Simulation summary

ScZn3AlO6 (R3m, no. 160) by GW (G₀W₀@r2SCAN) => calculated energy gap 4.15 eV
Ta4Sb2AsP (P-3m1) by r2SCAN+SOC => calculated energy gap 0.00 eV
ordered InTe0.5Se0.5 (Fmmm, no. 69), biaxial ε∥ = -0.75%, (010) plane by evGW0@r2SCAN => calculated energy gap 0.54 eV
ordered KSbS0.5Se1.5 (P1, no. 1), pressure: 6 GPa by mBJ => calculated energy gap 1.08 eV
BaIn2B2O7 (Cmcm, no. 63) by HSE => calculated energy gap 4.55 eV
ordered Mg0.25Hg0.5Zn0.25Te (P-4m2, no. 115) by HSE => calculated energy gap 1.13 eV
HgCoS2 (P63/mmc), on the lattice of AuCoS2 by HSE => calculated energy gap 0.00 eV
MgZn6S7 (R3m, no. 160) by HSE => calculated energy gap 3.44 eV
SrPbGe2O6 (Fm-3m, no. 225) by LDA => calculated energy gap 0.00 eV
AuTlI4 (C2/m), at 1 GPa by MS2 => calculated energy gap 0.56 eV
GaVSe4 (P-1) by r²SCAN => calculated energy gap 0.00 eV
Pd4NiAgIn6 (I4/mmm, no. 139) by HSEsol => calculated energy gap 0.00 eV
LiAg2TlSe2 (P-3m1) by GAM => calculated energy gap 0.23 eV
NbIr (P4/mmm), -1.6% biaxial strain in the (100) plane by vdW-DF3-opt2 => calculated energy gap 0.00 eV [measured: unstrained NbIr (phase not stated): band gap = 0 eV (a metal, no gap)]
Ga2NSb (P3m1, no. 156) by HISS => calculated energy gap 0.00 eV
Rb2CaMn2Te4 (C2/m, no. 12), lattice fixed to that of Cs2CaMn2Te4 by PBEsol+DMFT => calculated energy gap 2.32 eV
TiNi6Al (Pmm2) by HSE => calculated energy gap 0.00 eV
SrHfSb2 (R-3m, no. 166) by GGA-PBEsol => calculated energy gap 0.00 eV
MnCr2PbSe6 (R3) by HSE => calculated energy gap 0.00 eV
Ag2YGaGeO6 (C2, no. 5), pressure: 1.5 GPa by r²SCAN => calculated energy gap 1.72 eV
In3Al3P5Sb (P3m1, no. 156), biaxial ε∥ = -3%, (10-10) plane by GGA-PBEsol => calculated energy gap 0.00 eV
KHF2 (potassium hydrogen fluoride) (C2/m, no. 12), lattice fixed to that of TlHF2 by LC-ωPBE => calculated energy gap 13.72 eV
ScAgHfSe4 (Imma) by LAK => calculated energy gap 0.85 eV
Ti2N2S (Cmc21, no. 36) by HSE => calculated energy gap 2.19 eV
Ni2Ag2In5Bi (P3m1, no. 156), pressure: 2 GPa by r²SCAN => calculated energy gap 0.00 eV
V6C3N (R3, no. 146), lattice fixed to that of Ta6C3N by PBEsol+DMFT => calculated energy gap 0.00 eV
Cu2TiN2 (P-3m1, no. 164) by HSE => calculated energy gap 0.00 eV
Sr3Mg2Ag2Bi4 (P-3m1), -1.2% biaxial strain in the (0001) plane by SCAN0 => calculated energy gap 0.90 eV
Cs2GeCl5Br (I4mm, no. 107), uniaxially strained by +3% along [001] by HSE => calculated energy gap 3.34 eV
C10H10Cl6IN2P (C2/m, no. 12) by SOGGA => calculated energy gap 1.88 eV
CaIrGaSn (Cmc21, no. 36), pressure: 1.5 GPa by HSE12s+SOC => calculated energy gap 0.00 eV
NbNi2Sn (Fm-3m) by LDA => calculated energy gap 0.00 eV [measured: band gap = 0 eV (Heusler, a metal, no gap)]